DFT results

r2SCAN meta-GGA run on Sc4Ru5In in P4/mmm finished: density of states at the Fermi energy = 0.82 per eV per atom
r²SCAN+rVV10 run on In3Sb2 in P-3m1 finished: density of states at the Fermi energy = 0.33 per eV per atom